Computed values

compound & symmetry & system & measured & method & remark & WF [eV] \\
\hline
Rh(111) covered with two pseudomorphic monolayers of Ir & - & - & - & PBEsol & the added element's arrangement is assumed & 5.63 \\
hexagonal Pd₂Si & No. 189 & (101̄0) surface plane, outer planes as cut: Pd/Pd/Si/Pd at depths of 0.0/1.2/1.5/1.9 Å & Pd2Si (P-62m): work function 5.1 eV & r2SCAN+rVV10//rev-vdW-DF2 & not checked against measurements & 4.55 \\